With DFT-r2SCAN, we obtain for the rearranged defect that replaces one Al with Cl in AuAl (P21/m) (cell with β = 92°) (remark: another form has nearly the same energy) a distance from the Cl defect atom to the nearest Au site of the perfect lattice of 0.99 Å.